Al5GaP3As3 in Pmm2, neutral phosphorus on the aluminum site (PAl) (site 5 of 5), 24-atom cell, from the pure elements
functional: PBEsol
energy of formation: 2.56 eV

Ru4SrSb12 in Im-3, antimony-site bismuth (BiSb), 1 in 24
functional: r²SCAN+D3(BJ)-ATM
substitution energy E_sub: 0.47 eV

PtTe5, (100) film, about 10 Å thick
functional: PBEsol
computed band-gap energy: 0.00 eV

K₂O₆RuSc in Fm3̄m, #225, Rb incorporated on the K sublattice, substituted fraction x = 1/8
functional: r2SCAN
length of lattice vector a: 7.965 Å
average nearest-neighbor distance at the 12-coordinate dopant site: 2.838 Å
change in cell volume per atom: 0.506 %

PdRh2Ti in P4/mmm
functional: BEEF-vdW
average DOS within approximately ±0.4 eV of the Fermi level: 0.875 states/eV per atom

B2 RuAl, Bi-for-Al substitution, 1-in-16 replacement
functional: PET-OMat-S (machine-learned potential)
substitution energy E_sub: 2.68 eV

SrPbSe2 in R-3m
functional: PBEsol
hole conductivity effective mass (directional harmonic mean): 0.320 m_e
G_VRH: 27.68 GPa
Young's modulus E in the Hill approximation: 69.95 GPa
elastic tensor component C11: 82.89 GPa
elastic tensor component C12: 25.13 GPa

ordered Zr0.75Ti0.25Se2 in R-3m
functional: r²SCAN+D3(BJ)
E_form: -1.48 eV per atom

M-type GdTaO4 in C2/c, P substituting for O (3-fold site), 1 in 16
functional: PBE0
remark: doubtful
computed widest gap in the density of states around E_F: 2.192 eV

magnesium orthosilicate in P-3m1, silicon-site tin (SnSi), 25% Sn
functional: HSE06
computed widest gap in the density of states around E_F: 5.185 eV
computed energy separation between the highest filled and lowest empty states: 5.185 eV
experiment: undoped Mg2SiO4 (forsterite, Pnma): optical gap 7.5 eV (single crystal, onset of absorption, possibly excitonic, band gap may be higher, optical transmission)

TiPt2Se3Te3 in P3m1, Cl substituting for Te (site 3 of 3), 1 in 12
functional: optPBE-vdW
remark: doubtful: it includes the strain energy of another functional's geometry
substitution energy E_sub: -0.18 eV

BSeS in P-1, As substituting for Se, 1 in 12
functional: r²SCAN+D3(BJ)
total spin moment m_s of the cell: 1 Bohr magnetons
largest single-site spin moment (m_max): 0.207 Bohr magnetons

Zn3Pd2PtMg3 in P-62m, zinc-site cadmium (CdZn), 1 in 9
functional: r2SCAN
length of lattice vector a: 7.535 Å
cell length c: 2.887 Å
average nearest-neighbor distance at the 13-coordinate dopant site: 2.903 Å
change in cell volume per atom: 1.500 %

Rb2TeBr3ClI2 in Cm
functional: PET-MAD-S 1.6 (machine-learned potential)
G_VRH: 4.41 GPa
Young's modulus E in the Hill approximation: 11.63 GPa
highest Gamma-point phonon wavenumber of the calculated cell: 237.3 cm^-1
mixing enthalpy with respect to I4/m Rb2TeBr4I2 and I4/m Rb2TeCl4I2: 0.794 meV atom⁻¹
VRH Poisson's ratio: 0.319
speed of sound (longitudinal, polycrystalline): 2.035 km/s

Cu8Fe (1 0 0) in I4/mmm, 7.6 Å film
functional: PBEsol
remark: not the ground state
total magnetic moment per atom: 0.31 μ_B/atom

ordered BeS0.5Se0.5 in P-4m2, sulfur-site arsenic (AsS), 25% As
functional: LDA
remark: doubtful
total spin moment m_s of the cell: 0.138 Bohr magnetons
largest single-site spin moment (m_max): 0.041 Bohr magnetons

CoCu8 in I4/mmm, (110) surface, 10.6 Å film
functional: PBEsol
work function φ: 4.72 eV

Sc2GeS (10-10) in R-3m, 5.4 Å film
functional: r2SCAN
average DOS within approximately ±0.2 eV of the Fermi level: 0.646 states/eV per atom

GaZnMn2 in P4/mmm, neutral missing gallium atom (VGa), 32-atom cell
functional: r2SCAN
mean radial shift ⟨Δr⟩ of the defect's first neighbours (negative if inward): -0.012 Å
maximum change in position of a host atom: 0.047 Å

ZnRuMnV (1 1 0) in F-43m, 8.3 Å film
functional: r2SCAN
remark: doubtful
avg. NN distance r_NN: 2.485 Å
separation of the film's two opposite outermost atomic planes: 6.861 Å
shortest interatomic distance: 2.395 Å

HgP2 (1 0 0) in Pna21, 4.9 Å film
functional: PBEsol
electron affinity (EA): 3.68 eV

SnAuLaCa in F-43m, neutral gold on the calcium site (AuCa), 32-atom cell, from the pure elements
functional: PBEsol
energy of formation: 1.21 eV

Sn2ScLa9 in P4/mmm
functional: TM
average DOS within approximately ±0.4 eV of the Fermi level: 1.340 states/eV per atom

CdCs3H5 in I4/mcm, cadmium-site copper (CuCd), 1 in 4
functional: r²SCAN+rVV10
total spin moment m_s of the cell: 0.964 Bohr magnetons
largest single-site spin moment (m_max): 0.364 Bohr magnetons

Ga3Pt3Sc in R-3
functional: LDA
computed band-gap energy: 0.00 eV

SrLiP in P4/nmm, neutral missing strontium atom (VSr), 24-atom cell, from the pure elements
functional: SevenNet-0 (machine-learned potential)
energy of formation: 2.88 eV

Ni8Nb (1 0 0) in I4/mmm, 3.7 Å film
functional: PBEsol
average DOS within approximately ±0.2 eV of the Fermi level: 1.600 states/eV per atom
spin polarization ratio near the Fermi energy: -63.01 %
largest single-site spin moment (m_max): 0.675 Bohr magnetons

AuAsO3 in C2/m, (100) surface, 4.8 Å film
functional: LDA
computed minimum direct energy gap: 1.095 eV

NiFeCaSi2 (1 0 0) in I-4m2, 5.8 Å film
functional: HSE06
average DOS within approximately ±0.2 eV of the Fermi level: 0.269 states/eV per atom
spin polarization ratio near the Fermi energy: 34.82 %
largest single-site spin moment (m_max): 2.838 Bohr magnetons

CuMoTi2 in P4/mmm
functional: HSE06
remark: doubtful: it includes the strain energy of another functional's geometry
E_form: -0.09 eV per atom

Cu2MgSrSi2 in P-3m1, magnesium-site silver (AgMg), 1 in 4
functional: r2SCAN
average DOS within approximately ±0.4 eV of the Fermi level: 0.391 states/eV per atom

MgCd6S3Te4 in R3m, neutral Cd vacancy (site 3 of 6), 42-atom cell
functional: HISS
remark: doubtful: the moment doesn't fit the electron count, so bands are partly filled on this k-mesh
computed widest gap in the density of states around E_F: 0.780 eV
computed energy separation between the highest filled and lowest empty states: 0.000 eV
total spin moment m_s of the cell: 1 Bohr magnetons
largest single-site spin moment (m_max): 0.146 Bohr magnetons